Computed values

am-InGaZnO4, Zn atom (bonded to 4 O; 3.58 Å from the defect) at interstitial H (charge -1; as a hydroxyl; nearest metals Ga at 2.2 Å, Zn at 2.4 Å, Ga at 2.4 Å, In at 2.9 Å and Ga at 3.0 Å) by r²SCAN (remark: not checked against measurements; a learned potential made the glass; metals trap two of the electrons, and in HSE06 such forms are almost never as stable as charge +1; includes a lasting rearrangement of the glass; without the cell's charged background, about 0.2 eV higher per unit of positive charge; with the core hole its sign may differ) → initial-state zinc 1s core-electron binding energy minus its mean value in the film without defects -0.24 eV, initial-state zinc 1s core-electron binding energy minus that of the same atom without the defect -0.49 eV